K2PbSnICl5 [Pmmm] was studied in PET-MAD-S 1.6+D3(BJ) (machine-learned potential) (remark: without LO-TO splitting), where its top zone-centre optical mode equals 266 cm^-1.